Simulation summary

Formula & Space group & Method & Remark & Result \\
\hline
Ca5Ga2As6 & Pbam, orthorhombic & HSE06 with spin–orbit coupling & - & intrinsic carrier concentration at 600 K 9.2e+16 cm⁻³; intrinsic carrier concentration at 900 K 1.6e+18 cm⁻³ \\
Hg2ZnTe3 & Cc, monoclinic & HSE06 with spin–orbit coupling & - & intrinsic carrier concentration at room temperature 9.9e+14 cm⁻³; intrinsic carrier concentration at 600 K 1.2e+17 cm⁻³; intrinsic carrier concentration at 900 K 8.4e+17 cm⁻³ \\
Sr2SnSe3 & Immm, orthorhombic & HSE06 with spin–orbit coupling & - & intrinsic carrier concentration at 900 K 2.8e+15 cm⁻³ \\
CdZnSi2P4 & I-4, tetragonal & r2SCAN with spin–orbit coupling & - & intrinsic carrier concentration at 900 K 2.6e+15 cm⁻³ \\
BaInAsO & Pmc21, orthorhombic & r2SCAN with spin–orbit coupling & The undoped crystal's own electrons and holes change the coefficient by 10 μV/K or more up to 10¹⁸ per cm³ at 600 K and up to 10¹⁹ at 900 K, and the second set's often at heavier doping and lower temperature too. Those values hang on the gap, and on giving electrons and holes the same relaxation time. r2SCAN usually makes a gap too narrow. HSE06 gives these bands a gap of 1.08 eV & intrinsic carrier concentration at 600 K 6.3e+16 cm⁻³; intrinsic carrier concentration at 900 K 1e+18 cm⁻³ \\
TbIrSi3 & I4mm, tetragonal & DFT-HSE06 & - & intrinsic carrier concentration at room temperature 3.5e+21 cm⁻³; intrinsic carrier concentration at 600 K 3.5e+21 cm⁻³; intrinsic carrier concentration at 900 K 3.5e+21 cm⁻³ \\
Bi3SbSe6 & P21/m & r2SCAN with spin–orbit coupling & The undoped crystal's own electrons and holes change the coefficient by 10 μV/K or more up to 10¹⁸ per cm³ at 600 K and up to 10¹⁹ at 900 K, and the second set's often at heavier doping and lower temperature too. Those values, of which some even have their sign reversed, hang on the gap, and on giving electrons and holes the same relaxation time. r2SCAN usually makes a gap too narrow. HSE06 gives these bands a gap of 0.86 eV & intrinsic carrier concentration at 600 K 2.2e+17 cm⁻³; intrinsic carrier concentration at 900 K 3.9e+18 cm⁻³ \\
GeP2S6 & R3, rhombohedral & HSE06 with spin–orbit coupling & - & intrinsic carrier concentration at 900 K 6.1e+15 cm⁻³ \\